- SbAsV2O8 (space group P2): HSE06 As-site bond length averaged over the 4 nearest neighbours 1.942 angstrom
- FeRhCoSi (space group F-43m), uniaxial strain ∥ [001]: +1%: HSE12s electronic DOS in a window of about ±0.2 eV centered on the Fermi energy 0.120 states/eV per atom, spin polarization ratio near the Fermi energy 100 %, maximum site-projected spin moment 3.696 μ_B, elastic strain energy 0.684 meV/atom, uniaxial stress σ (positive in tension) 1.790 GPa
- AlNbO4 (space group I-4m2): r2SCAN hole conductivity effective mass (directional harmonic mean) 2.850 m_0
- KNa$_{3}$SiCN$_{4}$ (space group Cm): PET-OMat-S (machine-learned potential) (remark: doubtful: the cell and its end members may not have kept one structure) alloy formation enthalpy from the C2/m parent compounds K$_{4}$SiCN$_{4}$ and Na$_{4}$SiCN$_{4}$ 22.76 meV/atom